Calculated properties

* hexagonal La$_6$RhTe$_2$ (space group P-62m): LDA (remark: doubtful: it includes the strain energy of another functional's geometry) formation energy -0.9 eV/atom
* Y2In4O9 (space group Cm): r2SCAN formation energy -2.5 eV/atom
* InSb-IV (space group Cmcm): MS1 (remark: doubtful: it includes the strain energy of another functional's geometry) formation energy 0.0 eV/atom [measured: InSb (F-43m): formation enthalpy = -31.13 kJ/mol (298 K)]
* MoRh6Ga (space group P4/mmm): r2SCAN+D3(BJ) formation energy -0.3 eV/atom